crystal & case & functional & remark & result \\
\hline
amorphous form of InGaZnO4 & O atom (bonded to 2 In and 1 Ga; 3.23 Å from the defect) at an O vacancy holding two H (charge 0; as two H on metals; the missing O was bonded to 2 In and 1 Zn; nearest metals In at 2.0 Å, In at 2.4 Å, Zn at 3.2 Å, Ga at 3.3 Å and Ga at 3.6 Å) & HSE06 on r2SCAN geometries & such values missed their lab check; a learned potential made the glass & quadrupole coupling C_Q of ¹⁷O 3.52 MHz \\
amorphous ternary oxide containing indium and zinc in a mole ratio of 1 to 1 & O atom (bonded to 4 In; 3.59 Å from the defect) at an O vacancy (charge +2; the missing O was bonded to 3 In; nearest metals In at 1.9 Å, In at 2.1 Å, In at 2.6 Å, Zn at 2.9 Å and Zn at 3.3 Å) & LAK on r2SCAN geometries & such values missed their lab check; a learned potential made the glass & quadrupole coupling C_Q of ¹⁷O -2.40 MHz \\
amorphous oxide with a metal composition of In:Ga:Zn = 5:1:3 & O atom (bonded to 2 In and 1 Ga; 3.87 Å from the defect) at interstitial H (charge -1; as a hydroxyl; nearest metals Ga at 2.4 Å, Ga at 2.5 Å, In at 2.6 Å, Zn at 3.0 Å and In at 3.1 Å) & HSE06 on r2SCAN geometries & such values missed their lab check; a learned potential made the glass; it may ionize in a larger cell; metals trap two of the electrons, and in HSE06 such forms are almost never as stable as charge +1; includes a lasting rearrangement of the glass & quadrupole coupling C_Q of ¹⁷O 4.20 MHz \\
amorphous In-Ga-Zn oxide (In:Ga:Zn = 2:1:1) & O atom (bonded to 3 In and 1 Ga; 3.88 Å from the defect) at an O vacancy (charge +2; the missing O was bonded to 3 In and 1 Zn; nearest metals In at 2.2 Å, In at 2.2 Å, In at 2.4 Å, Zn at 2.9 Å and In at 3.6 Å) & HSE06 on r2SCAN geometries & such values missed their lab check; a learned potential made the glass; includes a lasting rearrangement of the glass & quadrupole coupling C_Q of ¹⁷O 1.79 MHz \\
amorphous oxide with a metal composition of In:Ga:Zn = 4:2:3 & O atom (bonded to 2 In, 1 Ga and 1 Zn at 1.83 to 2.33 Å), defect-free quenched configuration #3 & r2SCAN with semicore states & such values missed their lab check; a learned potential made the glass & quadrupole coupling C_Q of ¹⁷O -3.78 MHz \\
amorphous In-Ga-Zn oxide (In:Ga:Zn = 3:2:1) & O atom (neighbours Ga at 1.89 Å (which has 3 O), Zn at 1.93 Å (4 O), In at 2.11 Å (5 O); 3.18 Å from the defect) at an O vacancy (charge 0; the missing O was bonded to 2 In, 1 Ga and 1 Zn; nearest metals Zn at 1.7 Å, Ga at 1.7 Å, In at 2.6 Å, In at 3.0 Å and In at 3.7 Å) & HSE06 on r2SCAN geometries & such values missed their lab check; a learned potential made the glass & quadrupole coupling C_Q of ¹⁷O 5.82 MHz; field-gradient asymmetry η 0.69 \\
amorphous ternary oxide containing indium and gallium in a mole ratio of 1 to 5 & O atom (bonded to 3 Ga; 3.35 Å from the defect) at an O vacancy holding one H (charge +1; as H on metal; the missing O was bonded to 3 Ga; nearest metals Ga at 1.8 Å, Ga at 2.2 Å, Ga at 2.3 Å, Ga at 2.8 Å and Ga at 3.4 Å) & LAK on r2SCAN geometries & such values missed their lab check; a learned potential made the glass & quadrupole coupling C_Q of ¹⁷O 5.67 MHz \\
amorphous ternary oxide containing indium and gallium in a mole ratio of 1 to 1 & O atom (bonded to 1 In and 2 Ga; to 3 Ga without the defect; 1.52 Å from the defect) at an O vacancy (charge +2; the missing O was bonded to 1 In and 2 Ga; nearest metals Ga at 1.7 Å, Ga at 1.8 Å, In at 2.1 Å, Ga at 3.0 Å and Ga at 3.2 Å) & HSE06 on r2SCAN geometries & such values missed their lab check; a learned potential made the glass & quadrupole coupling C_Q of ¹⁷O 4.20 MHz \\